First-principles data

Li2Mn2Te8Y3 (R-3m)
functional: PBE
largest atomic moment: 4.14 μB
magnetisation: 0.22 T
size of the spin polarisation at Fermi level: 100 %
lead of parallel spins over the best other order: 35 meV per magnetic atom

C3Cr2Ho2 (C2/m)
functional: PBE
bulk modulus: 161 GPa

lanthanum tantalate (Cmcm)
functional: PBE
calculated least direct gap: 3.01 eV

F6IrNi (R-3)
functional: r²SCAN+U
volume: 12 Å³/atom

CuGaI4 (I-4)
functional: HSE06
calculated band gap: 2.8 eV

ClHfSi (P4/nmm)
functional: r²SCAN+rVV10
volume: 19 Å³/atom

CrRh6V (Pmmn)
functional: r2SCAN
density: 11.10 g/cm³
energy above competing phases: 13 meV/atom
cohesive energy: 5.38 eV/atom
states at Fermi level: 0.83 per eV per atom

PbPdSr (Pnma)
functional: PBE
magnetic moment: 0.0 μB/atom